DFT results

formula & symmetry & system & theory & remark & result \\
\hline
N2 on S's site in free-standing monolayer 2H-MoS2 & - & - & dielectric-dependent range-separated hybrid r2SCAN & the same atoms are lower as another defect; such values missed their lab check & E(+/0) - E_VBM 0.58 eV; E_CBM - E(+/0) 2.18 eV; charge-state transition energy E(+1/0) on the absolute vacuum scale -6.08 eV; E(0/-) - E_VBM 2.40 eV; E_CBM - E(0/-) 0.36 eV; charge-state transition energy E(0/-1) on the absolute vacuum scale -4.26 eV \\
beta-Si3N4 & P63/m & vacancy of N next to a vacancy of Si, on the N site with 3 Si neighbours at a mean 1.74 Å, net spin 1 μB at charge 0 and 0 μB at charge -1, in a metastable form at charge 0 & r2SCAN & this method missed its lab check & E(0/-) - E_VBM 0.65 eV; E_CBM - E(0/-) 4.34 eV \\
wurtzite AlN & P6₃mc, no. 186 & Ti substituting for Al (Ti_Al), ground-state structure at each charge state q & r2SCAN & not checked against measurements & E(+/0) - E_VBM 3.23 eV; pressure coefficient of the (+1/0) transition level relative to the valence band maximum 11 meV/GPa; d(EC − ET)/dp, +1/0 level 31 meV/GPa \\
As2Se3 & C2/m & interstitial W & HSE06 & a lower state may be missing; spin-orbit coupling matters here, and is left out; less sure for a partly filled d or f shell; a charge may not be stable; this method missed its lab check & E(0/2-) - E_VBM 0.98 eV; E_CBM - E(0/2-) 0.04 eV \\
indium gallium zinc oxide (InGaZnO₄) & P2/m, no. 10 & Zn–Zn defect pair (Zn_Ga–Zn_Ga), cations ordered, energetically most favourable configuration at each charge & HSEsol & not checked against measurements & E(+/0) - E_VBM 0.02 eV; pressure coefficient of the (+1/0) transition level relative to the valence band maximum 5 meV/GPa; d(EC − ET)/dp, +1/0 level 18 meV/GPa \\
3C-SiC & - & interstitial Ti atom (Tiᵢ) & DD-RSH-CAM & a lower state may be missing; less sure for a partly filled d or f shell; this method missed its lab check & E(4+/3+) - E_VBM 0.92 eV; E_CBM - E(4+/3+) 1.52 eV; E(3+/2+) - E_VBM 1.34 eV; E_CBM - E(3+/2+) 1.11 eV; E(2+/+) - E_VBM 1.78 eV; E_CBM - E(2+/+) 0.67 eV \\
Si2N2O & Cmc21 & Al on Si's site, net spin 2 μB at charge +1 and 1 μB at charge 0 & HISS & this method missed its lab check & E(+/0) - E_VBM 0.46 eV; E_CBM - E(+/0) 6.97 eV \\
In on Sn's site beside a vacancy of S in free-standing monolayer 1T-SnS2 & - & - & HSE06 & such values missed their lab check & E(+/0) - E_VBM 1.83 eV; E_CBM - E(+/0) 0.69 eV; charge-state transition energy E(+1/0) on the absolute vacuum scale -5.61 eV; E(0/-) - E_VBM 2.12 eV; E_CBM - E(0/-) 0.41 eV; charge-state transition energy E(0/-1) on the absolute vacuum scale -5.33 eV \\
C on Se's site in free-standing monolayer 1T-ZrSe2 & - & - & r2SCAN+rVV10 + SOC & one charge is never the lowest in HSE06 (negative U); such values missed their lab check & E(2+/+) - E_VBM -0.18 eV; E_CBM - E(2+/+) 0.87 eV; charge-state transition energy E(+2/+1) on the absolute vacuum scale -6.01 eV \\
indium aluminum arsenide (In₃AlAs₄) & P-43m, no. 215 & Ni substituting for Al (Ni_Al), chemically ordered alloy & r2SCAN+rVV10 with HSE06 band edges & spin-orbit coupling matters here, and is left out; less sure for a partly filled d or f shell; this method missed its lab check & E(0/-) - E_VBM 0.56 eV; E_CBM - E(0/-) 0.48 eV \\
alpha-quartz SiO2 & P3221 & Be on Si's site, net spin 1 μB at charge -1 and 0 μB at charge -2 & DD-r2SCAN & - & E(-/2-) - E_VBM 5.23 eV; E_CBM - E(-/2-) 5.35 eV \\
rutile TiO₂ & - & Ag substituting for Ti (Ag_Ti) & G0W0 from r2SCAN + r2SCAN relaxation energies & less sure for a partly filled d or f shell; a charge may not be stable; the host's gap is unsure; not converged with the cell's size; not checked against measurements & E(+/0) - E_VBM 0.50 eV \\